| formula | space group | theory | result |
|---|---|---|---|
| AuCaGa₄ | Cmcm | r²SCAN | unscreened Drude ħω_p 4.89 eV; lowest unscreened intraband plasma energy over electric-field directions 4.30 eV; position of the lowest plasmon resonance 13.10 eV; Q_LSP (−ε′/ε″) at 633 nm 0.46; solar absorptance of an opaque sample 29 %; visible transmittance T_vis at a film thickness of 10 nm 16 % |
| Y3Cu2Ag | P4/mmm | r²SCAN | unscreened Drude ħω_p 4.86 eV; lowest unscreened intraband plasma energy over electric-field directions 4.64 eV; position of the lowest plasmon resonance 11.83 eV; Q_LSP (−ε′/ε″) at 633 nm 0.54; solar absorptance of an opaque sample 38 %; visible transmittance T_vis at a film thickness of 10 nm 50 % |
| Al₃Au₂Ba₃ | Cmcm | r²SCAN | unscreened Drude ħω_p 2.78 eV; lowest unscreened intraband plasma energy over electric-field directions 2.30 eV; position of the lowest plasmon resonance 9.22 eV; Q_LSP (−ε′/ε″) at 633 nm 0.05; solar absorptance of an opaque sample 46 %; visible transmittance T_vis at a film thickness of 10 nm 38 % |
| Ca₂GaPd₄Sn₃ | P4̄m2 | r²SCAN | unscreened Drude ħω_p 5.30 eV; lowest unscreened intraband plasma energy over electric-field directions 4.35 eV; position of the lowest plasmon resonance 12.52 eV; Q_LSP (−ε′/ε″) at 633 nm 1.4; solar absorptance of an opaque sample 29 %; visible transmittance T_vis at a film thickness of 10 nm 45 % |
| AuBe5-type Ni₅U | - | r²SCAN | unscreened Drude ħω_p 1.84 eV; position of the lowest plasmon resonance 11.31 eV; solar absorptance of an opaque sample 36 %; visible transmittance T_vis at a film thickness of 10 nm 15 %; interband ε_2 averaged over 800–2500 nm 68 |
| AuC₂Hf₃ | P6₃/mmc | r²SCAN | unscreened Drude ħω_p 3.93 eV; lowest unscreened intraband plasma energy over electric-field directions 3.27 eV; position of the lowest plasmon resonance 15.74 eV; Q_LSP (−ε′/ε″) at 633 nm 0.04; solar absorptance of an opaque sample 46 %; visible transmittance T_vis at a film thickness of 10 nm 32 % |
| Ba2LaB18 | P4/mmm | r²SCAN | unscreened Drude ħω_p 3.24 eV; lowest unscreened intraband plasma energy over electric-field directions 2.20 eV; position of the lowest plasmon resonance 1.21 eV; transparency bandwidth above the plasmon resonance 0.81 eV; solar absorptance of an opaque sample 66 %; visible transmittance T_vis at a film thickness of 10 nm 64 % |
| Ir₇Si₆Y₄ | Im3̄m | r²SCAN | unscreened Drude ħω_p 2.67 eV; position of the lowest plasmon resonance 18.88 eV; solar absorptance of an opaque sample 55 %; visible transmittance T_vis at a film thickness of 10 nm 21 %; interband ε_2 averaged over 800–2500 nm 12 |